According to r²SCAN, Bi₄O₇ in P-1, #2 has a formation energy of -1.2 eV/atom.
According to r²SCAN+rVV10, AlInSi2O7 in C2 has a formation energy of -2.9 eV/atom.
According to PBEsol, AgLiHgSiSe₄ in I-4, #82 has a formation energy of -0.5 eV/atom.
According to r²SCAN, ordered Zr₀.₅Ti₀.₅As in P6₃mc, #186 has a formation energy of -1.2 eV/atom.
According to rVV10, Zr₂TiS₃H₃Br₃ in Cm, #8 has a formation energy of -1.3 eV/atom.
At the LAK level, Au₂CdSnTe₄ in I-42m, #121 (remark: doubtful: it includes the strain energy of another functional's geometry) shows a formation energy of -0.2 eV/atom.
According to BEEF-vdW, Hf3ZrS5Te3 in P3m1 has a formation energy of -1.3 eV/atom.
At the PBEsol level, WAlS4 in C2/m shows a formation energy of -0.7 eV/atom.
According to r²SCAN+D3(BJ)-ATM, Zn5HgO6 in C2/m has a formation energy of -1.3 eV/atom.
At the r²SCAN level, Ca₂Pd₂Ag in Immm, #71 shows a formation energy of -0.6 eV/atom.
At the r²SCAN+rVV10 level, Mo₂OF₈ in C2/m, #12 (remark: doubtful: the cells may be in different spin or electronic states, so their differences needn't come from the stated change) shows a formation energy of -2.6 eV/atom.
According to TM, KCO₃ in R-3c, #167 has a formation energy of -1.4 eV/atom.
At the PBEsol level, HfTa₂V₃C₆ in P4/mmm, #123 shows a formation energy of -0.6 eV/atom.
According to MACE-MPA-0 (machine-learned potential), CsRb₃C₄N₄ in Fmm2, #42 has a formation energy of -0.3 eV/atom.
At the r²SCAN-L level, Hf3TiN4 in Pmmm shows a formation energy of -1.9 eV/atom.
At the HSE06 level, Ba₂AuTlO₄ in P4/mmm, #123 (remark: doubtful: it includes the strain energy of another functional's geometry) shows a formation energy of -1.6 eV/atom.
According to PBEsol, Ba₃Hf₂TiP₆ in C2/m, #12 has a formation energy of -1.1 eV/atom.
At the r²SCAN+D3(BJ) level, La₆Cu₂SiGeSe₁₄ in P3, #143 shows a formation energy of -1.7 eV/atom.
According to OFR2, ZrSn₂Ga in I4/mmm, #139 has a formation energy of -0.2 eV/atom.
According to OFR2, ZrWO₄ in Cmmm, #65 has a formation energy of -2.5 eV/atom.
According to SevenNet-0 (machine-learned potential), MgCdHg₄Te₆ in P3m1, #156 has a formation energy of -0.4 eV/atom.
According to r²SCAN+SOC, LaCd₃Al₂ in P6/mmm, #191 has a formation energy of -0.2 eV/atom.
At the revTPSS level, LuAlSi in Cmcm, #63 (remark: doubtful: it includes the strain energy of another functional's geometry) shows a formation energy of -0.8 eV/atom.
According to r²SCAN+rVV10, Sc₄RuIr₃ in I4/mmm, #139 (remark: doubtful: it includes the strain energy of another functional's geometry) has a formation energy of -1.0 eV/atom.